RPBE//r²SCAN+rVV10 predicts that the etch step (*N)3Si(NH2) + HF(g) + H2O(g) → (*N)2SiF(NH2) + *NH + H2O(g) (HF breaking the Si-N back bond, with H2O as the proton's relay) on amorphous Si3N4 with NH2 and NH surface densities of 4.3 and 4.3 nm⁻² (initial d(Si-N) = 1.72, 1.75, 1.77, 1.77 Å at the reacting Si, 1.77 Å bond broken, cell area 1.16 nm²) (remark: not checked against measurements; a proton is already shared or passed in the adsorbed state; one patch of a glass that a learned potential made; one site of one small amorphous model; the surface is metastable, as it has a lower form) has a coadsorption energy E_coads of both reactant molecules (negative = bound) of -0.86 eV. RPBE//r²SCAN+rVV10 gives the etch step (*O)2SiF2 + HF(g) + H2O(g) → (*O)SiF3 + *OH + H2O(g) (HF breaking the Si-O back bond, with H2O as the proton's relay; once the site has reacted with 1 HF) on α-cristobalite SiO2 (101) slab, NH2 coverage 4.9 nm⁻² (in-plane cell area of 1.63 nm²) (remark: not checked against measurements; the surface is metastable, as it has a lower form) a coadsorption energy E_coads of both reactant molecules (negative = bound) of -0.72 eV, an energy of reaction for infinitely separated reactants and products of 0.17 eV, an E(separated products) − E(separated reactants) at the best site found of -0.27 eV and a reaction energy before product desorption (relative to isolated reactants) of -0.03 eV.